Calculated properties

When Cl in place of one Ru atom in the top plane of the Ru(10-10) surface (Cl relaxes off the site) is calculated with rev-vdW-DF2 (remark: metastable, as the impurity lies lower away from the site), the signed vertical distance of Cl above the clean slab's top atoms is 1.45 Å, the off-site relaxation distance of chlorine is 2.13 Å, the Cl–Ru nearest-neighbour distance is 2.34 Å, the Bader charge of the chlorine atom is -0.44 e and the maximum relaxation distance of any host atom is 0.12 Å.
When the reaction 2 Sb (top layer) → Sb2(g) + a dimer vacancy (desorption of a group V dimer) at the two atoms of one dimer (bare Sb and bare Sb) on clean Si(001)-2×1, strained by −3.0% in its plane, with its top layer of Sb (2.22 nm² cell) is calculated with transition-state theory on rev-vdW-DF2//r2SCAN+rVV10 (remark: not checked against measurements; for the first to leave a perfect terrace; the products lie above the transition state), the log₁₀ of the first-order rate constant for barrier crossing at 400 °C, in s⁻¹ is -3.2, the log₁₀ of the first-order rate constant for barrier crossing at 600 °C, in s⁻¹ is 1.0, the log₁₀ of the first-order rate constant for barrier crossing at 800 °C, in s⁻¹ is 3.6 and the log₁₀ of the first-order rate constant for barrier crossing at 1000 °C, in s⁻¹ is 5.4.
When the reaction S-S + HF → S-F + H-S of one molecule with one S-S bond in GeS$_{2}$ with an amorphous structure (at one 2.05 Å bond picked as typical, with the attacked S bonded to 1 S and 1 Ge, and the leaving S to 2 S at an angle of 107° to the bond) is calculated with r2SCAN on r2SCAN+rVV10 geometries (remark: the same calculation in r2SCAN+rVV10 missed its lab check on reaction energies; a learned potential made the glass), the reaction energy relative to the gas-phase molecule and the pristine glass (negative = exothermic) is 1.45 eV.
When the reaction Si-H + HF → Si-F + H2 of one molecule with one Si-H bond in hydrogenated amorphous Si network (H$_{12}$Si$_{108}$) in which 10% of the atoms are H (at one 1.49 Å bond picked as typical, with the attacked Si bonded to 2 H and 2 Si, and the leaving H to 1 Si) is calculated with transition-state theory on r2SCAN+rVV10 (remark: not checked against measurements; a learned potential made the glass; some cells of the glass have a lower form; no tunnelling or back reaction), the common logarithm of the rate per bond in s⁻¹ at sorption equilibrium with 1 bar of gas at 400 °C is -3.2 and the common logarithm of the rate per bond in s⁻¹ at sorption equilibrium with 1 bar of gas at 900 °C is 0.8.
When an In atom (bonded to 5 O; 3.50 Å from the defect) at interstitial H (charge -1; as H on metal; nearest metals In at 1.8 Å, Zn at 1.9 Å, In at 2.5 Å, In at 2.8 Å and Zn at 2.8 Å) in indium zinc oxide (amorphous, 1 In per 1 Zn) is calculated with HSE06 on r2SCAN geometries (remark: such values missed their lab check, which had only other elements; a learned potential made the glass; usually not the lowest form at this charge), the ¹¹⁵In C_Q is -288 MHz.
We ran r2SCAN+rVV10 on acetone adsorbed on bare cubic TaN(100), distorted (molecularly adsorbed at 0.65 per nm²) (remark: the thin slab distorts; the surface is metastable, as it has a lower form) and found that its q$_{ads}$ (Bader, net) is -1.05 e and its work function change upon adsorption is 0.20 eV.
We ran transition-state theory on optB88-vdW//r2SCAN+rVV10 on the reaction O-[C2H6ClSi]* + HfCl4 → O-HfCl3* + [C2H6ClSi]Cl at a full inhibitor layer of dichlorodimethylsilane (bound by SiMe2Cl2 + H* → SiC2H6Cl* + HCl; 2.8 per nm²), less one molecule per cell, on non-crystalline SiO$_{2}$ with 4.1 surface OH groups per square nanometer (10 Pa gas pressure, 1.45 nm² cell) (remark: not checked against measurements; one patch of a glass that a learned potential made; the slab has a lower form; with estimated vibrations) and found that its log10 of the forward rate constant from the adsorbed state (s⁻¹) at 250 °C is -7.5.
We ran rev-vdW-DF2//r2SCAN+rVV10 on the reaction Mo(CO)6 → Mo(CO)5* + CO* at a full inhibitor layer of benzenethiol (bound by PhSH → C6H5* + S* + ½ H2; 2.0 per nm²), less one molecule per cell, on bare W(110) (1.48 nm² cell) (remark: not checked against measurements; other bonds change too) and found that its ΔE$_{rxn}$ (separated reactants → adsorbed products) is -4.24 eV.
When the F$_\text{O}$–C$_\text{O}$ center in monoclinic gallia (charge 0, spin 1/2, on the O site with 3 Ga at a mean 1.91 Å and the O site with 3 Ga at a mean 1.87 Å, about C1 symmetry, nucleus: Ga with 3 O at 1.87 to 1.91 Å and 1 C at 1.89 Å, 1.89 Å from the atom with the most spin) is calculated with DD-PBE0 on HSE06 geometries (remark: this charge is never the stable one; the isotropic part lacks core polarization), the A$_{iso}$(⁶⁹Ga) is -181 MHz and the anisotropic part (A∥ − a$_{iso}$)/2 of the ⁶⁹Ga hyperfine interaction is 6.44 MHz.
We ran rev-vdW-DF2 on COOH* → CO* + OH* on Al-terminated Al$_{3}$Ti(110) (remark: this method missed its lab check) and found that its E$_{TS}$ − E$_{IS}$, with the adsorbed reactant as initial state is 0.30 eV.
We ran r2SCAN ΔSCF on an O$_\text{i}$ center in wurtzite aluminium nitride (charge 0, atom: O with 1 N at 1.47 Å and 2 Al at 1.73 to 1.83 Å, part of the defect) (remark: such values missed their lab check) and found that its O 1s core-level shift with respect to O_N in the +1 charge state is -1.26 eV, its initial-state O 1s binding-energy shift with respect to the O_N defect with charge +1 is -1.36 eV and its final-state relaxation contribution to the O 1s BE shift (reference: O on the N sublattice at charge +1) is 0.10 eV.
When Mo(CO)6 adsorbed on a full inhibitor layer of butyl(dimethylamino)dimethylsilane (bound by SiMe2(nBu)(NMe2) + H* → SiC6H15* + C2H7N; 2.7 per nm²) on non-crystalline Al$_{2}$O$_{3}$ with 7.2 surface OH groups per square nanometer (10 Pa gas pressure, 1.11 nm² cell) is calculated with transition-state theory on HSE06-D3(BJ)//r2SCAN+rVV10 (remark: not checked against measurements; one patch of a glass that a learned potential made; the slab has a lower form; with estimated vibrations), the lg θ$_{eq}$ for molecular adsorption at 250 °C, with no reactions considered is -8.6.
We ran optB88-vdW//r2SCAN+rVV10 on an inhibitor layer of tris(dimethylamino)(methyl)silane (bound by SiMe(NMe2)3 + H* → SiC5H15N2* + C2H7N) on non-crystalline HfO$_{2}$ with 6.7 surface OH groups per square nanometer (1.19 nm² supercell) (remark: r2SCAN+rVV10 missed its lab check on layers' densities and losses; one patch of a glass that a learned potential made; this layer may not form) and found that its saturation packing density, limited by available sites or by a loss of over 0.5 eV in energy gain relative to the first molecule is 1.7 molecules per nm².
When gaseous Ir(SiH3)(CO)3⁺ (doublet, cation of: tricarbonyl(silyl)iridium) is calculated with ωB97X-D3(BJ), the Hirshfeld charge on Ir is 0.22 e, the Hirshfeld charge of the silyl group is 0.20 e, the sum of the C and O Hirshfeld charges in each carbonyl ligand is 0.19 e, the Hirshfeld ρ$_{s}$(Ir) is 0.65, the silyl Hirshfeld spin population is 0.08 and the spin population of each coordinated CO from Hirshfeld analysis is 0.10.
We ran r²SCAN on polar orthorhombic (Pca21) ZrO$_{2}$ with La on 6.25% of the cation sites and compensating vacancies on 1.56% of the O sites ((001) epitaxial film, -3% biaxial strain, alloy modeled by one Zr$_{30}$La$_{2}$O$_{63}$ SQS) (remark: not checked against measurements) and found that its calculated energy gap (counting any defect levels) is 4.0 eV.
We ran DD-PBE0 on N on O's site in amorphous InGaZnO4 (cooled at 270 K/ps) (at an O site originally bonded to Ga at 1.87 Å, Zn at 2.03 Å, Zn at 2.05 Å, In at 2.26 Å) (remark: a learned potential made the glass; not checked against measurements, and a related check on crystals missed; one site in one model) and found that its V_O filling energy per ½N$_{2}$ (charge 0 vacant, -1 occupied, ε$_{F}$ at the CBM, negative if energy is released) is -0.86 eV and its V_O filling energy per ½N$_{2}$ (charge +2 vacant, -1 occupied, ε$_{F}$ at the CBM, negative if energy is released) is -1.20 eV.